Simulation summary

Formula	Theory	Shortest distance across [Å]	Interface dipole [eV]
ZrSi2 (021)/BaZnF4 (010)	r2SCAN+rVV10	2.28	0.847